When FeV2TeS5 (Cm) is calculated with r²SCAN, the net magnetic moment is 0.22 μB/atom. We ran AM05 on MnNi (P4/mmm) (at the lattice parameters of MnPd) and found that its net magnetic moment is 0.00 μB/atom. When NbMn2Ga (Fm-3m) is calculated with WC, the net magnetic moment is 0.95 μB/atom. When FeRhAl2 (P4/mmm) (at the lattice parameters of FeCoAl2) is calculated with SCAN+rVV10, the net magnetic moment is 0.07 μB/atom. When WVSTe3 (P3m1) is calculated with LDA (remark: doubtful: the smearing may have much effect on the result), the net magnetic moment is 0.07 μB/atom. When WMoCo6 (P-6m2) is calculated with r²SCAN, the net magnetic moment is 0.45 μB/atom. When TiAu2Zn (P4/mmm) (at the lattice parameters of TiAu2Al) is calculated with WC, the net magnetic moment is 0.22 μB/atom. When CsMnC3N3 (Fm-3m) is calculated with LDA, the net magnetic moment is 0.12 μB/atom. We ran r²SCAN on Ti4TaCrB4 (P3m1) (at the lattice parameters of Ti4TaCrC4) and found that its net magnetic moment is 0.13 μB/atom. We ran HSE12 on VSnPtSe6 (Cm) (alternating spin-up and spin-down (001) planes) and found that its net magnetic moment is 0.00 μB/atom. We ran PBEsol+U+SOC on hexagonal triuranium octaoxide and found that its net magnetic moment is 0.10 μB/atom. When Tl2RuCl2Br4 (C2/m) ((010)-plane biaxial strain: -2.25%, cell clamped out of plane) is calculated with HSE06, the net magnetic moment is 0.22 μB/atom. When Ba6Ni5O15 (R32) (-1% equibiaxial strain in (10-10)) is calculated with PBEsol, the net magnetic moment is 0.08 μB/atom. When Mg2Fe3Ga (R-3m) is calculated with MS-PBEl, the net magnetic moment is 1.15 μB/atom. When FeNi7B4 (Cmm2) (under +4.5% shear between [001] and [010]) is calculated with LDA (VWN), the net magnetic moment is 0.13 μB/atom. When LiY2RuO6 (P2_1/c) is calculated with EV93, the net magnetic moment is 0.30 μB/atom.